Computed values

formula & space group & case & theory & remark & ΔE$_f$ [eV] \\
\hline
GeTa$_2$O$_6$ & Cc, No. 9 & neutral v$_{\mathrm{O}}$ defect, 4a site (0.06, 0.08, 0.3), O-rich conditions & DFT (r2SCAN) & - & 5.5 \\
La21Mn8C12Bi7 & Fm-3m & neutral C vacancy, C-rich & DFT (r2SCAN) & - & 1.3 \\
VNi$_3$Al$_2$ & P4/mmm, No. 123 & neutral Va$_{\mathrm{V}}$ defect, in the vanadium-rich limit & DFT (r2SCAN) & ends as Ni on V's site beside a vacancy of Ni & 1.9 \\
Ca$_2$Ga$_2$O$_5$ & Ima2, No. 46 & neutral v$_{\mathrm{Ca}}$ defect, in the calcium-rich limit & DFT (r2SCAN) & - & 8.7 \\
BaCuF$_6$ & R$\bar{3}$m, No. 166 & neutral v$_{\mathrm{Ba}}$ defect, in the barium-rich limit & DFT (r2SCAN) & Another defect let the crystal relax to a form that is 7 meV per atom lower, so the crystal may be unstable, though in a metal so small a gain may come from the sampling of k-points & 14.3 \\
Cu3Ta7O19 & P63/m & neutral Cu vacancy, Cu-rich & DFT (r2SCAN) & - & -0.1 \\
Ca4Ru6O19 & I23 & neutral O vacancy, site 2a at 0 0 0, O-rich & DFT (r2SCAN) & - & 1.5 \\
Y$_2$Cu$_2$O$_5$ & Pnma, No. 62 & neutral v$_{\mathrm{O}}$ defect, Wyckoff position 4c at (0.25, 0.25, 0.12), O-rich limit & DFT (r2SCAN) & - & 1.6 \\
Ca$_3$GeO & Pnma, No. 62 & neutral v$_{\mathrm{Ge}}$ defect, in the germanium-rich limit & DFT (r2SCAN) & - & 3.8 \\
BaIrO$_5$ & P$\bar{1}$, No. 2 & neutral v$_{\mathrm{Ba}}$ defect, in the barium-rich limit & DFT (r2SCAN) & - & 8.8 \\
CaAlTaO5 & C2/c & neutral Ta vacancy, Ta-rich & DFT (r2SCAN) & - & 17.1 \\
distorted antiperovskite Ca$_3$AsN & - & neutral v$_{\mathrm{Ca}}$ defect, 8d (0.22, 0.02, 0.72), Ca-rich chemical potentials & DFT (r2SCAN) & - & 3.7 \\
cubic BaSnO$_3$ & Pm$\bar{3}$m, No. 221 & neutral v$_{\mathrm{Ba}}$ defect, in the barium-rich limit & DFT (r2SCAN) & - & 9.9 \\
Sr$_2$Ta$_2$O$_7$ & Cmc2$_1$, No. 36 & neutral v$_{\mathrm{Ta}}$ defect, 4a site (0, 0.34, 0.49), Ta-rich conditions & DFT (r2SCAN) & - & 14.7 \\
La$_2$Ru$_3$Ge$_5$ & Ibam, No. 72 & neutral v$_{\mathrm{La}}$ defect, in the lanthanum-rich limit & DFT (r2SCAN) & - & 4.6 \\
Y$_2$Mo$_4$O$_{15}$ & P2$_1$/c, No. 14 & neutral v$_{\mathrm{Mo}}$ defect, in the molybdenum-rich limit, 4e position at fractional coordinates 0.12, 0.1, 0.16 & DFT (r2SCAN) & - & 11.1 \\
La$_4$As$_3$ & I$\bar{4}$3d, No. 220 & neutral v$_{\mathrm{As}}$ defect, in the arsenic-rich limit & r2SCAN+rVV10 & - & 4.5 \\
Ag$_2$InBSe$_4$ & I$\bar{4}$, No. 82 & neutral v$_{\mathrm{Se}}$ defect, in the selenium-rich limit & DFT (r2SCAN) & - & 1.7 \\
TaO$_2$ & I4$_1$/a, No. 88 & neutral v$_{\mathrm{Ta}}$ defect, in the tantalum-rich limit & DFT (r2SCAN) & - & 0.8 \\
ordered ZnTe$_{0.25}$Se$_{0.75}$ & P$\bar{4}$3m, No. 215 & neutral v$_{\mathrm{Zn}}$ defect, in the zinc-rich limit & r2SCAN+rVV10 & - & 3.1 \\
Sc$_2$Zr$_2$N$_3$ & C2/m, No. 12 & neutral v$_{\mathrm{Sc}}$ defect, in the scandium-rich limit & DFT (r2SCAN) & - & 4.4 \\
monoclinic Pt$_3$Si & - & neutral v$_{\mathrm{Pt}}$ defect, 4g position, fractional coordinates 0, 0.18, 0, Pt-rich chemical potential & DFT (r2SCAN) & - & 1.1 \\
Ga8As7P & F-43m & neutral P vacancy, P-rich & DFT (r2SCAN) & - & 4.1 \\
β-MoSi$_2$ & P6$_2$22, No. 180 & neutral v$_{\mathrm{Mo}}$ defect, in the molybdenum-rich limit & DFT (r2SCAN) & - & 3.0 \\